Calculated properties

| Formula | System | Functional | Remark | Result |
|---|---|---|---|---|
| Mo(CO)6* → Mo(CO)5* + CO* on Mo(110) precovered with 4.6 H atoms/nm² | simulation cell of 1.75 nm² in the surface plane | r²SCAN+rVV10//rev-vdW-DF2 | the same calculation in rev-vdW-DF2 missed its lab check on clean surfaces' barriers | E$_{TS}$ − E$_{IS}$, with the adsorbed reactant as initial state 0.06 eV; saddle-point energy with respect to the gaseous reactant -5.23 eV; coverage-induced shift of the transition-state energy from its clean-surface value, both relative to the gas phase -0.07 eV |
| reaction CO* → C* + O* on Ru/Si-terminated CsCl-type RuSi(110) | - | rev-vdW-DF2 | this method missed its lab check; a much lower path may exist | E$_{TS}$ − E$_{IS}$, with the adsorbed reactant as initial state 2.82 eV; saddle-point energy with respect to the gaseous reactant 1.05 eV |
| surface reaction BH$_{3}$_ads → BH$_{2}$_ads + H_ads on single-crystal Ru(10$\bar{1}$5) | - | optB88-vdW//rev-vdW-DF2 | the same calculation in rev-vdW-DF2 missed its lab check | E$_{TS}$ − E$_{IS}$, with the adsorbed reactant as initial state 0.06 eV; saddle-point energy with respect to the gaseous reactant -2.57 eV |
| Mo(NH$_{2}$)Br* → Mo(HBr)(NH)* on the Mo/N-terminated β-Mo$_{2}$N(001) surface | - | rev-vdW-DF2 | this method missed its lab check; the program warned about an electronic state; only an estimate, as no saddle converged | E$_{TS}$ − E$_{IS}$, with the adsorbed reactant as initial state 2.78 eV |
| SiHOC(CH$_{3}$)(CHC(CH$_{3}$)(O))* → acac* + SiH* on Rh(111) | acac: acetylacetonate | optB88-vdW//rev-vdW-DF2 | the same calculation in rev-vdW-DF2 missed its lab check; the saddle has no imaginary mode on a rigid slab | E$_{TS}$ − E$_{IS}$, with the adsorbed reactant as initial state 0.75 eV |
| surface reaction PF$_{2}$O_ads → PFO_ads + F_ads on single-crystal Ir(111) | - | r²SCAN+rVV10//rev-vdW-DF2 | the same calculation in rev-vdW-DF2 missed its lab check | E$_{TS}$ − E$_{IS}$, with the adsorbed reactant as initial state 1.49 eV |
| surface reaction CH$_{2}$C_ads → CHC_ads + H_ads on single-crystal W(110) | - | optB88-vdW//rev-vdW-DF2 | the same calculation in rev-vdW-DF2 missed its lab check | E$_{TS}$ − E$_{IS}$, with the adsorbed reactant as initial state 0.23 eV |
| the reaction CH3C(CH3)NC(CH3)(O)O* → CH3C(CH3)N* + CH3C(O)O* on Cu(111) | - | RPBE//rev-vdW-DF2 | - | E$_{TS}$ − E$_{IS}$, with the adsorbed reactant as initial state 0.23 eV |
| reaction AlH2(Me-amd)* → AlH(Me-amd)* + H* on Al/Ir-terminated IrAl(110) | Me-amd: N,N'-dimethylacetamidinate | RPBE//rev-vdW-DF2 | a bond is so stretched that an adsorbate may be little more than its pieces | E$_{TS}$ − E$_{IS}$, with the adsorbed reactant as initial state 0.15 eV |
| the reaction CHNH2* → CNH2* + H* on Si-terminated TaSi2(10-12) | - | r²SCAN+rVV10//rev-vdW-DF2 | the same calculation in rev-vdW-DF2 missed its lab check; the surface itself rearranges | E$_{TS}$ − E$_{IS}$, with the adsorbed reactant as initial state 0.96 eV |
| CH$_{2}$NH$_{2}$(a) → CHNH$_{2}$(a) + H(a) on Al$_{3}$Sc(111)-Al/Sc | - | rev-vdW-DF2 | this method missed its lab check | E$_{TS}$ − E$_{IS}$, with the adsorbed reactant as initial state 1.11 eV |
| splitting of chemisorbed CH$_{2}$CC into adsorbed CHCC and a hydrogen adatom on Si-terminated CoSi$_{2}$(111) | - | rev-vdW-DF2 | this method missed its lab check | E$_{TS}$ − E$_{IS}$, with the adsorbed reactant as initial state 1.08 eV |